B$_2$PN, ultrathin sheet | AM05 | lowest optical phonon at the zone centre (negative if imaginary) 85.03 cm⁻¹
NiSi$_2$ (Fm$\bar{3}$m, no. 225), uniaxial [001] strain of -2.4% | LDA | lowest optical phonon at the zone centre (negative if imaginary) 311.7 cm⁻¹
marcasite-type RuTe2 (Pnnm) | PBE | lowest optical phonon at the zone centre (negative if imaginary) 100.7 cm⁻¹
GaInAsSb (R3m), +4.5% uniaxial strain along [0001] | vdW-DF-cx | lowest optical phonon at the zone centre (negative if imaginary) 41.95 cm⁻¹